First-principles data

With the study of adsorption in HSE06 (starting from r2SCAN's structures), we obtain for the (211) surface of pyrochlore Mn₂In₂O₇ an E_ads of H₂O (HSE06) of -1.21 eV.